Ag3TeSeS2F in Cm; DFT-LDA (remark: doubtful: it includes the strain energy of another functional's geometry); mixing energy relative to Ag3TeS3F and Ag3TeSe3F in the R3m structure: -12.56 meV atom⁻¹